First-principles data

compound	symmetry	system	theory	remark	specific surface energy [J/m²]
As6Ca6Cu5Rh(0001) slab	P-62m	-	DFT-r2SCAN	-	1.1
Be6Cd27Ga2S35(001) slab	P1	-	DFT-r2SCAN	-	0.6
AgErMg(11-20) slab	P-62m	-	DFT-r2SCAN	-	1.1
BeAl2Ge2O8	I41/acd	(110) surface, another cut	DFT-r2SCAN	-	2.4
BeCdTe2(320) slab	Pna21	-	r²SCAN+rVV10	-	0.4
BaGe(101) slab	P21/c	-	DFT-r2SCAN	-	0.5
Ir2Si(11-23) slab	R-3m	-	DFT-r2SCAN	-	1.2
Dy3GdNi4(10-1) slab	Pm	-	DFT-r2SCAN	-	1.2
GeTe2(11-21) slab	P-3m1	-	r²SCAN+rVV10	-	0.4
Sc2MnRh	Fm-3m	(210) surface	DFT-r2SCAN	-	1.4
ordered Ta0.8Nb0.2Re(110) slab	Pm	-	DFT-r2SCAN	-	3.1
GePt3(112) slab	I4/mcm	-	DFT-r2SCAN	perhaps lowered by a distortion	0.5